We ran PBEsol on the band of the symmetric N-H stretch of NH2 bonded to Hf (one mode per cell) at the reacting site before the step N-Hf(NH2)(NEtMe)2* + NH3 → N-Hf(NH2)2(NEtMe)* + HNEtMe (earlier: Hf(NEtMe)4 binds at N-H and loses NEtMe as HNEtMe, then NH3 replaces the grafted group's NEtMe with NH2, releasing HNEtMe) on β-Si3N4(0001) with 6.0 NH2 and 6.0 NH per nm² (1.5 nm² cell) (remark: not checked against measurements; rough, from few k-points) and found that its per-cell infrared absorption intensity summed over x and y in the surface plane is 4.5 km/mol.

We ran rev-vdW-DF2 on the band of the rock of CH3 bonded to C (mixed with the C-C stretch of CH3 bonded to C; the 2nd highest in wavenumber of 3 such; 5 modes per cell) at the reacting site after the step O-H* + Mo(NtBu)2(NMe2)2 → O-Mo(NtBu)2(NMe2)* + HNMe2 on α-cristobalite SiO2(101) slab bearing 4.9 single silanols (≡Si-OH) per square nanometer of surface (supercell cross-section 1.6 nm²) (remark: not checked against measurements; the product may have lower forms) and found that its absolute IR intensity A per cell (E-field perpendicular to the surface) is 1.5 km/mol.

When the band of the bend of SiH bonded to three Si (6 modes per cell) at the reacting site before the step Si-H* + Hf(NEt2)4 → Si-Hf(NEt2)3* + HNEt2 on H/Si(100)-(2×1) at 1 ML coverage (one H on each dimerized Si) (supercell cross-section 1.2 nm²) is calculated with rev-vdW-DF2 (remark: not checked against measurements), the absolute IR intensity A per cell (E-field perpendicular to the surface) is 0.6 km/mol.

When the band of the antisymmetric N-C stretch of CH3 bonded to N (mixed with the rock of CH3 bonded to N; one mode per cell) at the reacting site after the step SiMe3(NMe2) → SiMe3* + NMe2* on clean Mo(110) surface (supercell cross-section 1.1 nm²) is calculated with PBEsol (remark: not checked against measurements; the product may have lower forms), the absolute IR intensity A per cell (E-field perpendicular to the surface) is 0.0 km/mol.

We ran PBEsol on the band of the symmetric C-H stretch of CH3 bonded to Pt (3 modes per cell) at the reacting site after the step Pt(MeCp)Me3 → C9H15Pt* + H* (Pt(MeCp)Me3 dissociates at a C-H bond of the ring's methyl) on O/Ru(0001) at θ = 1/4 ML, hcp hollow sites, (2×2) (supercell cross-section 1.0 nm²) (remark: not checked against measurements; the product may have lower forms) and found that its absolute IR intensity A per cell (E-field perpendicular to the surface) is 24 km/mol.

When the band of the rock of CH3 bonded to N (mixed with the antisymmetric N-C stretch of CH3 bonded to N; the 3rd highest in wavenumber of 4 such; 5 modes per cell) at the reacting site after the step Hf(NMe2)4 → Hf(NMe2)3* + NMe2* on clean Ir(111) surface (supercell cross-section 1.0 nm²) is calculated with PBEsol (remark: not checked against measurements; the product may have lower forms), the absolute IR intensity A per cell (E-field perpendicular to the surface) is 0.4 km/mol.